When Sn3O4 (#15) is calculated with a learned potential, on a structure that the potential relaxed and DFT didn't, the volume by a learned potential, on a structure that it relaxed and DFT didn't is 16.08 Å³ per atom, the formation energy by a learned potential, on a structure that it relaxed and DFT didn't is -1.659 eV per atom and the energy above rivals by a learned potential, on a structure that it relaxed and DFT didn't is 56 meV per atom.
When La4Cu2Ga2Si2BrF (#160) is calculated with a learned potential, on a structure that the potential relaxed and DFT didn't, the volume by a learned potential, on a structure that it relaxed and DFT didn't is 22.67 Å³ per atom, the formation energy by a learned potential, on a structure that it relaxed and DFT didn't is -1.260 eV per atom and the energy above rivals by a learned potential, on a structure that it relaxed and DFT didn't is 37 meV per atom.